NiAs-type CoSe by DFT (r2SCAN) -> magnetic moment on the cobalt atom 1.53 μB, magnetic moment on the selenium atom -0.10 μB
orthorhombic CaRhIr2B2 [Cmmm, no. 65] by DFT (r2SCAN) -> DOS(EF) 0.17 per eV per atom
orthorhombic Ca3Fe2Ge7 [Cmmm, no. 65] by DFT (r2SCAN) -> magnetization M 0.00 Bohr magnetons per atom
monoclinic LaNb4S8 [C2/m, no. 12] by DFT (r2SCAN) -> average La Bader charge 1.98 e, average Nb Bader charge 1.62 e, average S Bader charge -1.06 e
K4AtBr3 [Cmmm] by r2SCAN+rVV10 -> electron occupation of the 3p subshell per potassium atom 6.0, occupied K 3p band centre relative to the VBM -12.43 eV, electron occupation of the 6p subshell per astatine atom 5.7, occupied At 6p band centre relative to the VBM -0.55 eV, electron occupation of the 4p subshell per bromine atom 5.8, occupied Br 4p band centre relative to the VBM -1.41 eV
monoclinic Fr2Np2O7 [C2/m, no. 12] by r2SCAN+U -> Vzz(Fr) 5.43 ×10²¹ V/m², quadrupole asymmetry parameter for francium 0.56
orthorhombic Sr2Au2Sb [Immm, no. 71] by r2SCAN+rVV10 -> stiffness coefficient c11 84.8 GPa, stiffness coefficient c12 40.0 GPa, stiffness coefficient c13 51.2 GPa, stiffness coefficient c22 75.7 GPa, stiffness coefficient c23 39.1 GPa, stiffness coefficient c33 77.1 GPa
orthorhombic YPd2Si [Pnma, no. 62] by DFT (r2SCAN) -> small-sphere absorption in water over the 400–700 nm range 17 μm²/μm³, small-sphere absorption in water over the 700–1350 nm range 5.0 μm²/μm³